Calculated properties

formula	theory	remark	result
the reaction CH2CHCHO* + O* → CH2CHCO* + OH* on Rh(111)	rev-vdW-DF2	-	d_TS(C-H), breaking bond 1.43 Å; TS H···O distance (bond formation) 1.21 Å; TS imaginary mode frequency with a frozen slab (absolute value) 1476 cm-1; net Bader charge on the adsorbate in the activated complex -0.95 e; change in forward activation energy on including zero-point energy -0.18 eV
CH_ad → C_ad + H_ad on Al/Ir-terminated IrAl(110)	rev-vdW-DF2	the surface itself rearranges	d_TS(C-H), breaking bond 1.58 Å; TS imaginary mode frequency with a frozen slab (absolute value) 811 cm-1; net Bader charge on the adsorbate in the activated complex -0.94 e; change in forward activation energy on including zero-point energy -0.12 eV